Simulation summary

Cu₂CdGeTe₂Se₂ in Fmm2, orthorhombic; HSE06; ΔE_f: -0.37 eV per atom